Simulation summary

Calculations on Cs2TlPb2F7 (#12) with HSE06 yield a calculated Eg (direct) of 4.33 eV, a calculated energy gap including spin-orbit interaction of 3.81 eV and a calculated minimum direct band gap with spin-orbit coupling of 4.03 eV.
With r2SCAN, we obtain for IrSb2O6 (#136) a minimum Ir–O interatomic distance of 2.05 angstrom and a minimum Sb–O interatomic distance of 2.06 angstrom.
With r2SCAN+rVV10, we obtain for C6H8CoO4 (#13) an enthalpy of formation of -0.6 eV per atom.
With r2SCAN, we obtain for Pd3GaSn2 (#63) a cell volume per atom of 19 Å³ per atom.
Calculations on mullite-type Bi2Fe2Ga2O9 with r2SCAN+U yield a hole mass parallel to the c-axis of 0.68 m0.
Calculations on Rh4CuGe2 (#166) with r2SCAN yield a shear modulus μ of 79.3 GPa, a tensile modulus of 211 GPa, a lateral contraction ratio ν of 0.33, a volumetric mass density of 10.4 g/cm^3, a K of 210 GPa and a universal anisotropy index A^U of 0.03.
Calculations on Rb2Sn2SeS2 (#12) with r2SCAN+rVV10 yield a hole mass along the b-axis of 0.42 m0, a hole effective mass at 2° from [10−1] of 0.67 m0 and a hole effective mass at 18° from [101] of 1.1 m0.
Calculations on Sc5ZrIr6 (Immm) with r2SCAN yield an abs. cross section per particle volume (small sphere in water, 400–700 nm) of 19 μm²/μm³ and an abs. cross section per particle volume (small sphere in water, 700–1350 nm) of 5.2 μm²/μm³.
With r2SCAN, we obtain for RhPd3Ge4 (#6) a calculated band gap of 0.0 eV.
Calculations on Y12Ni6Au (#204) with r2SCAN yield a bare plasma frequency ωpl of 1.40 eV, a Fermi-surface rms average of vF of 1.31 ×10⁵ m/s, a ρ0 × λ of 36.3 ×10⁻¹⁶ Ω m² and a spin polarization P of the electric current of -21 %.
Calculations on Hf4GaP (#97) with r2SCAN yield a bare plasma frequency ωpl of 3.27 eV, a Fermi-surface rms average of vF of 4.17 ×10⁵ m/s, a ρ0 × λ of 21.1 ×10⁻¹⁶ Ω m², a smallest intraband plasma frequency of 2.73 eV, a maximum plasma energy ħω_p of 4.15 eV and a ρλ along the most favorable axis of 13.4 ×10⁻¹⁶ Ω m².
Calculations on Pb3Ti2O7 (I4/mmm) with r2SCAN yield a VB1–VB2 splitting of 0.18 eV.